{"compound": "CsNbN2", "space_group": "Fd-3m, No. 227", "method": "r²SCAN + spin-orbit coupling", "valence-band spin splitting [meV]": 0.00, "k-linear spin-splitting coefficient of the valence band [eV Å]": 0.00, "conduction-band spin splitting [meV]": 0.00, "CB spin-splitting coefficient α [eV Å]": 0.00}
{"compound": "Tl3AtF2", "space_group": "P21/m, No. 11", "method": "r²SCAN + spin-orbit coupling", "valence-band spin splitting [meV]": 0.00, "k-linear spin-splitting coefficient of the valence band [eV Å]": 0.00, "conduction-band spin splitting [meV]": 0.00, "CB spin-splitting coefficient α [eV Å]": 0.00}
{"compound": "PbBiF5", "space_group": "P1", "method": "r²SCAN + spin-orbit coupling", "valence-band spin splitting [meV]": 19, "conduction-band spin splitting [meV]": 470}
{"compound": "NH4Cl·NH3", "space_group": "Pca21", "method": "r²SCAN + spin-orbit coupling", "valence-band spin splitting [meV]": 15, "conduction-band spin splitting [meV]": 0.00}